Simulation summary

hybrid DFT (HSE06) predicts that the Wᵢ defect in Ge₄SSe₃ in P1̄ (ordered phase of the alloy) has a nearest-neighbour W–S distance, charge state -3 of 2.37 angstrom.